Calculated properties

- ordered InP0.5Sb0.5 [P21/m]: PBEsol cell volume per atom 23.3 Å3/atom
- ordered Sc0.2In0.4Al0.2Ga0.2N [Cm]: PET-MAD-S 1.6+D3(BJ) (machine-learned potential) cell volume per atom 13.2 Å3/atom
- BaSrCaPbSe4 [P2/m]: r²SCAN cell volume per atom 31.0 Å3/atom
- ordered LiNbSe1.5S0.5 [P3m1]: PBEsol cell volume per atom 17.1 Å3/atom
- CoFe7 [P-6m2]: r²SCAN cell volume per atom 9.9 Å3/atom
- AlZnV4C2 [Amm2]: PBEsol cell volume per atom 11.7 Å3/atom
- ZrPdHg2 [P4/mmm]: mBEEF cell volume per atom 19.5 Å3/atom
- Nb5Ta4 [P-3m1]: PET-OMat-S (machine-learned potential) cell volume per atom 18.3 Å3/atom
- PtHf3S4Te4 [P2/m]: r2SCAN+D3(BJ)-ATM cell volume per atom 27.0 Å3/atom
- InAl5SbAs5 [Pmm2]: PBEsol cell volume per atom 24.7 Å3/atom
- TlCaTeI [R3m]: SCAN+rVV10 cell volume per atom 37.5 Å3/atom
- ScK3H2F4 [C2/m]: r2SCAN+rVV10 cell volume per atom 17.3 Å3/atom
- Ga4NPAs2 [I-42m]: AM05 cell volume per atom 19.0 Å3/atom
- PtPdCo4Ni2 [Pm]: EAM (force field) cell volume per atom 12.1 Å3/atom
- CoAl (cobalt aluminide) [P3m1]: PBEsol cell volume per atom 12.3 Å3/atom
- ordered Hg0.6Mg0.4S0.8Se0.2 [Imm2]: SevenNet-l3i5 (machine-learned potential) cell volume per atom 21.1 Å3/atom